Computed values

| Crystal | Symmetry | Method | Remark | Mean electron mass [m_e] |
|---|---|---|---|---|
| ordered CdTe0.5Se0.5 | P-4m2, tetragonal | GLLB-SC | - | 0.08 |
| Cu2CdGeS3Se | Cm, monoclinic | DFT-r2SCAN | - | 0.11 |
| Ba2In2O5 | C2/m, monoclinic | r²SCAN+D3(BJ)-ATM | - | 0.33 |
| InAl2PSb2 | Imm2, orthorhombic | vdW-DF-cx | doubtful | 0.09 |
| CoPSe | P21/c, monoclinic | r²SCAN+rVV10 | doubtful: the gap is so narrow that the bands may be inverted | 0.74 |
| ordered Mg0.8Zn0.2S0.6Se0.4 | Cm, monoclinic | DFT-r2SCAN | - | 0.24 |
| YAgOSe | R-3m, rhombohedral | DFT-PBEsol | - | 0.29 |
| Mg2Hg4S2Te3Se | P1, triclinic | DFT-r2SCAN | - | 0.07 |